Computed values

Task: estimate the PBEsol result for tetragonal Sr2MgWO6 (P4/mcc).
Answer: ω_max(Γ) of the simulation cell 860.0 cm⁻¹ and energy relative to the ordered I4/m structure 99.22 meV atom⁻¹